Formula; Symmetry; System; Method; Result; expt.
CuP10; P-1; -; r2SCAN+rVV10; "density 2.79 g/cm³; energy above competing phases -8 meV/atom; cohesive energy 3.67 eV/atom"; -
Dy2InTe; P4/mmm; no spin; DFT-r2SCAN; "density 7.99 g/cm³; states at Fermi level 0.775 per eV per atom"; -
CrVO3; R3c; -; r2SCAN+U; "density 5.05 g/cm³; energy above competing phases 8 meV/atom"; -
Sr3Ni4As4; Immm; -; r2SCAN+rVV10; "density 6.29 g/cm³; energy above competing phases 44 meV/atom; cohesive energy 4.23 eV/atom; states at Fermi level 0.61 per eV per atom"; -
orthorhombic copper germanium selenide; -; -; r2SCAN+rVV10; "density 5.68 g/cm³; energy above competing phases 13 meV/atom; cohesive energy 3.69 eV/atom; states at Fermi level 0.11 per eV per atom"; density 5.57 g/cm³
1T-TaS2; P-3m1; -; optB86b-vdW; "density 7.07 g/cm³; energy above competing phases 20 meV/atom; states at Fermi level 0.50 per eV per atom"; density 7.16 g/cm³ (1s, x-ray)
Ag3CdSbSi2Se5; P1; no spin; r2SCAN+rVV10; "density 5.44 g/cm³; cohesive energy 3.32 eV/atom"; -
ThPd2Zn9; I4_1/amd; -; DFT-r2SCAN; "density 9.08 g/cm³; energy above competing phases 4 meV/atom; cohesive energy 2.66 eV/atom; states at Fermi level 0.39 per eV per atom"; -
La8Ga7MoO24; P-1; -; DFT-HSE06; "density 7.18 g/cm³; energy above competing phases 27 meV/atom"; -
AgHg2; I4/mcm; -; r2SCAN+rVV10; "density 12.96 g/cm³; cohesive energy 1.52 eV/atom; states at Fermi level 0.35 per eV per atom"; -
SrCu4Si; Cmmm; -; DFT-r2SCAN; "density 6.52 g/cm³; energy above competing phases 47 meV/atom; cohesive energy 3.84 eV/atom; states at Fermi level 0.42 per eV per atom"; -
potassium tetraselenotungstate (K2WSe4); Pnma; -; r2SCAN+rVV10; "density 4.45 g/cm³; energy above competing phases -48 meV/atom; cohesive energy 3.95 eV/atom"; -
MnGaGe; P4/nmm; -; DFT-r2SCAN; "density 6.73 g/cm³; energy above competing phases 38 meV/atom; cohesive energy 3.43 eV/atom; states at Fermi level 0.43 per eV per atom"; -
BaGe3; I4/mmm; no spin; DFT-r2SCAN; "density 6.00 g/cm³; cohesive energy 3.74 eV/atom; states at Fermi level 0.391 per eV per atom"; -
Ti2NbZn; I4/mmm; -; DFT-r2SCAN; "density 6.42 g/cm³; energy above competing phases 55 meV/atom; cohesive energy 4.40 eV/atom; states at Fermi level 0.85 per eV per atom"; -
YAl2N3; Cmc2_1; -; DFT-r2SCAN; "density 4.12 g/cm³; energy above competing phases 99 meV/atom; cohesive energy 5.92 eV/atom"; -
Sm2O2Se; P-3m1; -; r2SCAN+rVV10; "density 7.42 g/cm³; energy above competing phases -121 meV/atom"; -
Nb2VC3; C2/m; -; DFT-r2SCAN; "density 7.15 g/cm³; energy above competing phases 75 meV/atom; cohesive energy 7.29 eV/atom; states at Fermi level 0.36 per eV per atom"; -
FeCo6Ga3; P2_1/m; -; DFT-r2SCAN; "density 8.87 g/cm³; energy above competing phases 28 meV/atom; cohesive energy 4.30 eV/atom; states at Fermi level 0.27 per eV per atom"; -
Nb8Ga; Fmmm; -; DFT-r2SCAN; "density 8.46 g/cm³; energy above competing phases 67 meV/atom; cohesive energy 6.09 eV/atom; states at Fermi level 0.87 per eV per atom"; -
Tl2PbZrS4; C2/c; -; DFT-r2SCAN; "density 6.68 g/cm³; energy above competing phases -8 meV/atom; cohesive energy 4.12 eV/atom"; -
HfTi2Sn; Cmcm; -; DFT-r2SCAN; "density 8.49 g/cm³; energy above competing phases -11 meV/atom; cohesive energy 5.09 eV/atom; states at Fermi level 0.36 per eV per atom"; -
Ni7GeAs2; Pnma; -; DFT-r2SCAN; "density 8.59 g/cm³; energy above competing phases 121 meV/atom; cohesive energy 4.35 eV/atom; states at Fermi level 0.50 per eV per atom"; -
TaNi6Ga; P4/mmm; -; DFT-PBEsol; "density 10.96 g/cm³; energy above competing phases -18 meV/atom; states at Fermi level 0.15 per eV per atom"; -
BaAu12; I4/mmm; -; DFT-r2SCAN; "density 16.18 g/cm³; energy above competing phases 14 meV/atom; cohesive energy 3.50 eV/atom; states at Fermi level 0.21 per eV per atom"; -
InAl2N3; Cmc2_1; -; DFT-r2SCAN; "density 4.92 g/cm³; energy above competing phases 8 meV/atom; cohesive energy 5.10 eV/atom"; -
Sm2Hf2O7 pyrochlore; -; -; DFT-HSE06; "density 8.63 g/cm³; energy above competing phases -33 meV/atom"; -
Ge4SiSe6; Cc; -; r2SCAN+rVV10; "density 4.37 g/cm³; energy above competing phases 131 meV/atom; cohesive energy 3.56 eV/atom"; -
Bi15Sc16OsO48; P1; -; DFT-r2SCAN; "density 7.37 g/cm³; energy above competing phases 66 meV/atom; cohesive energy 5.54 eV/atom"; -
NaV4O8; Cm; -; DFT-r2SCAN; "density 4.14 g/cm³; energy above competing phases 52 meV/atom; cohesive energy 5.84 eV/atom"; -
Cu8Mg16In7MoSe32; P1; -; r2SCAN+rVV10; "density 4.49 g/cm³; energy above competing phases 85 meV/atom; cohesive energy 3.63 eV/atom; states at Fermi level 0.00 per eV per atom"; -
beta-brass (CuZn); Pm-3m; -; DFT-r2SCAN; "density 8.61 g/cm³; energy above competing phases 2 meV/atom; cohesive energy 2.78 eV/atom; states at Fermi level 0.23 per eV per atom"; density 8.32 g/cm³ (zhanghengite, calculated from X-ray cell)